* ordered Sc0.5Al0.5N (C2/m), -3% uniaxial deformation along [001]: DFT (r2SCAN) mean high-frequency relative permittivity 7.084
* ZrTiN2Br2 (Pmm2), at the lattice parameters of ZrTiN2Cl2: PBE+D3(BJ) (remark: doubtful) mean high-frequency relative permittivity 8.209